LDA predicts that barium-doped Hf0.5Zr0.5O2, monoclinic P21/c polymorph, 6.25% cation-site substitution, 3.12% of O sites vacant as compensation (ε_xx = ε_yy = -2% referred to the polar phase's (111) plane, this phase's own lowest-energy orientation, one SQS realization, Hf15Zr15Ba2O62) (remark: not checked against measurements) has a ΔE relative to the polar Pca2_1 film of 39.5 meV per formula unit. r2SCAN+rVV10 gives polar orthorhombic (Pca21) HfO2 with Lu on 6.25% of the cation sites and compensating vacancies on 1.56% of the O sites (ε_xx = ε_yy = +2% referred to the polar phase's (111) plane, this phase's own lowest-energy orientation, one SQS realization, Hf30Lu2O63) (remark: not checked against measurements) a ΔE relative to the polar Pca2_1 film of 0.0 meV per formula unit. HSE06 on r2SCAN+rVV10 geometries predicts that polar orthorhombic (Pca21) HfO2 with La on 6.25% of the cation sites and compensating vacancies on 1.56% of the O sites (ε_xx = ε_yy = +1% referred to the polar phase's (111) plane, this phase's own lowest-energy orientation, one SQS realization, Hf30La2O63) (remark: not checked against measurements) has a ΔE relative to the polar Pca2_1 film of 0.0 meV per formula unit. GGA-PBEsol gives HfO2 + 6.25 at.% Ti (cation basis), orthorhombic Pbca, antipolar (ε_xx = ε_yy = +2% referred to the polar phase's (001) plane, this phase's own lowest-energy orientation, one SQS realization, Hf30Ti2O64) (remark: not checked against measurements) a ΔE relative to the polar Pca2_1 film of -16.6 meV per formula unit.